First-principles data

crystal  space group  case  functional  remark  result  experiment
GeSi4  No. 44  -  r2SCAN  -  lowest Γ-point phonon frequency excluding acoustic modes (imaginary reported as negative) 96.83 1/cm; Tr(κ_L)/3 at 300 K 59.23 W m-1 K-1; average κ_L at 300 K (isotopically pure) 64.62 W m-1 K-1  Si0.8Ge0.2 (alloy, Fd-3m): thermal conductivity 9 W/(m K) (298 K, bulk alloy, approximate)
YPt3P  No. 99  -  PET-OMat-S (machine-learned potential)  -  lowest Γ-point phonon frequency excluding acoustic modes (imaginary reported as negative) 72.68 1/cm  -
MnInAl2  No. 139  -  HISS  doubtful  lowest Γ-point phonon frequency excluding acoustic modes (imaginary reported as negative) 102.7 1/cm  -
CsIrS2  No. 194  -  SOGGA11  -  lowest Γ-point phonon frequency excluding acoustic modes (imaginary reported as negative) 32.77 1/cm; average high-frequency dielectric constant 9.308; directionally averaged long-wavelength refractive index 3.051  -
MnGa  P213  on the lattice of MnSi  PET-OMat-S (machine-learned potential)  -  lowest Γ-point phonon frequency excluding acoustic modes (imaginary reported as negative) 116.3 1/cm  -
Rh7Ga  No. 225  +2.4% uniaxial strain along [001], other dimensions held  HSE06  -  lowest Γ-point phonon frequency excluding acoustic modes (imaginary reported as negative) 110.2 1/cm  -
CrGe2  P6222  -  CHGNet 0.3.0 (machine-learned potential)  -  lowest Γ-point phonon frequency excluding acoustic modes (imaginary reported as negative) 37.06 1/cm  -
Y3RhAl3Sn2  P-62m  -  HSE06  -  lowest Γ-point phonon frequency excluding acoustic modes (imaginary reported as negative) 112.4 1/cm  -
CaAl2ZrO6  No. 146  -  MACE-MPA-0+D3(BJ) (machine-learned potential)  -  lowest Γ-point phonon frequency excluding acoustic modes (imaginary reported as negative) 171.1 1/cm  -
BaSrSn2S4  P2/m  -  PET-OMat-S (machine-learned potential)  -  lowest Γ-point phonon frequency excluding acoustic modes (imaginary reported as negative) -51.95 1/cm  -
Ta2Nb2AsN3  No. 25  -1.6% biaxial strain in the (001) plane  r2SCAN  -  lowest Γ-point phonon frequency excluding acoustic modes (imaginary reported as negative) 80.57 1/cm  -
SrCaO2  No. 141  -1.5% uniaxial strain along [110]  r2SCAN  -  lowest Γ-point phonon frequency excluding acoustic modes (imaginary reported as negative) 139.1 1/cm; average high-frequency dielectric constant 3.530; directionally averaged long-wavelength refractive index 1.879  -